r²SCAN gives a (110)-oriented surface of Ti4MoBi (space group C2/m, #12) (film thickness 12.9 Å) a density of states N(E) averaged over approximately E_F ± 0.2 eV of 0.802 states/eV per atom. LDA gives the (11-20) surface of ScCu4P2 (space group R-3m) (3.9 Å film) a density of states N(E) averaged over approximately E_F ± 0.2 eV of 0.494 states/eV per atom. r²SCAN+D3(BJ) predicts that a free-standing 2D crystal of Ta2W3S8Se2 (space group Cm, #8) (2-layer stack) has a density of states N(E) averaged over approximately E_F ± 0.2 eV of 0.242 states/eV per atom. GGA-PBEsol predicts that a (010)-oriented surface of NbW3Mo2 (space group Imma, #74) (film thickness 9.5 Å) has a density of states N(E) averaged over approximately E_F ± 0.2 eV of 0.879 states/eV per atom.